Calculated properties

PBE+D3(BJ) predicts that P substituting for S (site 3 of 4) in HfZrS4 (space group P-3m1) (1 in 24) has a lattice parameter along the a axis of 3.613 Å, a c lattice constant of 22.72 Å, an average bond length at the dopant site (3 nearest neighbors) of 2.573 Å and a per-atom volume change ΔV/V0 of -1.087 %.

PBEsol gives VTaC₂ (space group P-6) a lattice parameter along the a axis of 4.988 Å, a c lattice constant of 5.828 Å, a mass per unit volume of 10.15 g cm⁻³, a mean NN distance of 2.059 Å and an average distance between V and its 6 nearest neighbours of 2.057 Å.